Simulation summary

Within PBEsol ΔSCF on r²SCAN geometries, Ag on Zn's site next to a vacancy of O in wurtzite ZnO [P63mc] (charge -1, atom: Ag with 3 O at 2.36 Å and 3 Zn at 2.55 to 2.56 Å, part of the defect) (remark: such values missed their lab check, which had only other elements) is found to have a core-level Ag 3d binding-energy shift (relative to Ag on Zn's site at charge -1) of 1.17 eV.